Simulation summary

PBE run on In₆Se₇ [P2₁/m] finished: shortest In–X distance (X in the first shell) = 2.681 Å, d_max from In to its first coordination shell = 3.527 Å
PBEsol run on ordered In₀.₅Ga₀.₅P [Cm] finished: shortest In–X distance (X in the first shell) = 2.507 Å, d_max from In to its first coordination shell = 2.566 Å
PBE run on Mg₃In₃Si₂ [Pm] finished: shortest In–X distance (X in the first shell) = 2.734 Å, d_max from In to its first coordination shell = 3.580 Å
PBE run on ordered In₀.₅Ga₀.₅As₀.₅Sb₀.₅ [Pm] finished: shortest In–X distance (X in the first shell) = 2.661 Å, d_max from In to its first coordination shell = 2.827 Å
PBE run on monoclinic indium germanate finished: shortest In–X distance (X in the first shell) = 2.145 Å, d_max from In to its first coordination shell = 2.252 Å
PBE+D3(BJ) run on ordered In₀.₅Al₀.₅Se [Cm] finished: shortest In–X distance (X in the first shell) = 2.665 Å, d_max from In to its first coordination shell = 2.770 Å
PBEsol run on ordered InP₀.₂₅Sb₀.₇₅ [Cm] finished: shortest In–X distance (X in the first shell) = 2.555 Å, d_max from In to its first coordination shell = 2.864 Å
r2SCAN+D3(BJ) run on ordered In₀.₂₅Ga₀.₇₅Se₀.₇₅S₀.₂₅ [P3m1], P = 6 GPa (remark: doubtful) finished: shortest In–X distance (X in the first shell) = 2.548 Å
PBE run on InAg₇O₄ [C2/m] finished: shortest In–X distance (X in the first shell) = 2.338 Å, d_max from In to its first coordination shell = 2.338 Å